At the DFT (r2SCAN) level, the (010) surface of Mn5Ge (space group #65) shows a specific surface energy of 1.58 J m⁻².
At the hybrid DFT (HSE06) level, WScN3 (space group #161) shows a theoretical energy band gap of 2.45 eV.